Calculated properties

orthorhombic Mo1 Ta6 Ti3 W2 (Immm) was studied in LDA, where its D(E) averaged from about 0.4 eV below to about 0.4 eV above E<sub>F</sub> equals 1.176 states/eV per atom. tetragonal Ag1 Cu1 Hf1 Mg1 Te4 (I-4) was studied in r2SCAN+D3(BJ), where its volume equals 31.0 Å3/atom. orthorhombic Al5 As1 N1 P3 (Imm2) was studied in PBEsol, where its bulk elastic modulus equals 95 GPa. triclinic Hf1 S1 Te5 Ti1 Zr1 (P1) was studied in r2SCAN+D3(BJ), where its D(E) averaged from about 0.4 eV below to about 0.4 eV above E<sub>F</sub> equals 0.350 states/eV per atom, its maximum zone-centre phonon frequency ω<sub>max</sub> of the modelled cell equals 289.4 1/cm and its mixing enthalpy with respect to P312 HfZrTiS<sub>6</sub> and P312 HfZrTiTe<sub>6</sub> equals 10.84 meV/atom. tetragonal Bi1 K1 Na2 O4 (I-42m) was studied in PBEsol+D3(BJ), where its volume equals 16.0 Å3/atom. cubic Ag1 Ca1 H6 Rh1 (F-43m) (uniaxial strain ε = +1.5% along [001]) was studied in r2SCAN, where its ρ equals 4.920 g cm⁻³, its mean NN distance equals 1.834 Å, its distance from rhodium to the closest atom in its first coordination shell equals 1.652 Å, its distance from rhodium to the furthest atom in its first coordination sphere equals 1.653 Å and its strain averaged over the two transverse directions equals -0.436 %. Al5PSb4 (I-4) was studied in PBEsol (remark: doubtful), where its electron band mass equals 0.33 m0. Within r2SCAN+D4, BeCN2 (I-42d) is found to have an orientationally averaged electronic relative permittivity ε<sub>r</sub>,∞ of 3.537, a n<sub>∞</sub> (orientational average) of 1.881 and an optical birefringence (extraordinary minus ordinary) of 0.494. rhombohedral Fe1 La2 Sn1 (R3m) was studied in PET-OMat-S (machine-learned potential) (remark: not the ground state), where its volume equals 27.3 Å3/atom. Within vdW-DF-cx, hexagonal Na<sub>3</sub>P (P6<sub>3</sub>/mmc) is found to have an electron band mass of 0.08 m0. Within r2SCAN+D3(BJ), hexagonal Al1 Na1 Si1 (P6<sub>3</sub>/mmc) is found to have a ΔE<sub>f</sub> of -0.04 eV per atom. Within HSE06, monoclinic Mo3 O12 W1 (Cm) is found to have a calculated lowest direct bandgap of 2.388 eV.